Calculated properties

When Zr4AuGa [I422] is calculated with SG4, the D(E) averaged from about 0.4 eV below to about 0.4 eV above E_F is 1.144 states/eV per atom.

We ran DFT-PBEsol on KZrTe2 [R3m] (remark: doubtful: it relaxed to a cell whose proportions differ from the given one's by over 8%) and found that its D(E) averaged from about 0.4 eV below to about 0.4 eV above E_F is 0.483 states/eV per atom.

We ran r2SCAN+rVV10 on TiMo5Al2C4 [P3m1] and found that its D(E) averaged from about 0.4 eV below to about 0.4 eV above E_F is 0.628 states/eV per atom.

We ran r2SCAN+SOC on Ir3SnPb2 [R32] and found that its D(E) averaged from about 0.4 eV below to about 0.4 eV above E_F is 0.558 states/eV per atom and its formation energy referenced to the P63/mmc phases of IrSn and IrPb is 2.639 meV/atom.

We ran DFT-PBEsol on Mn2NiPt9 [P-3m1] and found that its D(E) averaged from about 0.4 eV below to about 0.4 eV above E_F is 1.093 states/eV per atom, its degree of spin polarisation around E_F is 1.77 % and its largest local magnetic moment (spin contribution) is 3.726 μB.

When Bi8PdRh3 [C2/m] is calculated with DFT-PBEsol (remark: doubtful), the D(E) averaged from about 0.4 eV below to about 0.4 eV above E_F is 0.492 states/eV per atom.

When MnFeCoNi [I-4m2] is calculated with DFT-HSE06 (remark: doubtful: it relaxed to a cell whose proportions differ from the given one's by over 8%), the D(E) averaged from about 0.4 eV below to about 0.4 eV above E_F is 0.376 states/eV per atom, the degree of spin polarisation around E_F is -42.02 %, the largest local magnetic moment (spin contribution) is 3.917 μB and the formation energy referenced to the I-4m2 phases of Mn2CoNi and Fe2CoNi is -1.013 meV/atom.

We ran WC on TaMo2 [P4/mmm] and found that its D(E) averaged from about 0.4 eV below to about 0.4 eV above E_F is 0.552 states/eV per atom.

We ran DFT-PBEsol on Fe8Co2AlSn [I4/mmm] and found that its D(E) averaged from about 0.4 eV below to about 0.4 eV above E_F is 1.030 states/eV per atom, its degree of spin polarisation around E_F is 3.04 %, its arithmetic mean of the Voigt and Reuss shear moduli is 93.31 GPa, its VRH Young's modulus is 237.0 GPa, its c11 is 312.9 GPa and its c12 is 55.30 GPa.

We ran DFT-PBEsol on ordered Sn0.5Si2.5As4 [Pm] and found that its D(E) averaged from about 0.4 eV below to about 0.4 eV above E_F is 0.222 states/eV per atom.

When Mg2CaBN3 [P6_3/mmc] (-1% (0001) biaxial strain) is calculated with vdW-DF-cx, the D(E) averaged from about 0.4 eV below to about 0.4 eV above E_F is 0.182 states/eV per atom.

We ran rVV10 on ordered SnTe0.75S0.5Se0.75 [Cm] and found that its D(E) averaged from about 0.4 eV below to about 0.4 eV above E_F is 0.408 states/eV per atom.

We ran DFT-r2SCAN on WNb2AlC2 [P3m1] and found that its D(E) averaged from about 0.4 eV below to about 0.4 eV above E_F is 0.404 states/eV per atom.

We ran mBEEF on La2W4SiGe3C2 [I4mm] and found that its D(E) averaged from about 0.4 eV below to about 0.4 eV above E_F is 0.425 states/eV per atom.

We ran DFT-r2SCAN on Ba8CuAu3 [C2/m] and found that its D(E) averaged from about 0.4 eV below to about 0.4 eV above E_F is 0.904 states/eV per atom, its largest normal-mode wavenumber at the simulation cell's Brillouin-zone center is 97.89 cm^-1 and its formation energy referenced to the I4/mmm phases of Ba2Cu and Ba2Au is 0.330 meV/atom.

When Pb2Be4S3Se3 [P3m1] is calculated with PBEsol+D3(BJ), the D(E) averaged from about 0.4 eV below to about 0.4 eV above E_F is 0.218 states/eV per atom.

When PdCu [R-3m] is calculated with DFT (LDA), the D(E) averaged from about 0.4 eV below to about 0.4 eV above E_F is 1.030 states/eV per atom.

When Ti4RuPtSi4 [C2/m] is calculated with vdW-DF-cx, the D(E) averaged from about 0.4 eV below to about 0.4 eV above E_F is 0.733 states/eV per atom and the formation energy referenced to the Immm phases of Ti2RuSi2 and Ti2PtSi2 is 3.596 meV/atom.

When ZrNbAl4 [F-43m] is calculated with DFT-HSE06, the D(E) averaged from about 0.4 eV below to about 0.4 eV above E_F is 0.365 states/eV per atom.

When PbGe5 [P-4m2] is calculated with HISS, the D(E) averaged from about 0.4 eV below to about 0.4 eV above E_F is 0.036 states/eV per atom.

When In3N2As [Cm] is calculated with DFT-r2SCAN, the D(E) averaged from about 0.4 eV below to about 0.4 eV above E_F is 0.068 states/eV per atom.

When Ga4Al2N4SbP [Cm] is calculated with DFT-r2SCAN, the D(E) averaged from about 0.4 eV below to about 0.4 eV above E_F is 0.072 states/eV per atom.

We ran r2SCAN+D3(BJ) on ZrSn3Te8 [R-3m] and found that its D(E) averaged from about 0.4 eV below to about 0.4 eV above E_F is 0.529 states/eV per atom.

When Mg3HfZr2Ni6 [Immm] is calculated with DFT-HSE06, the D(E) averaged from about 0.4 eV below to about 0.4 eV above E_F is 0.546 states/eV per atom.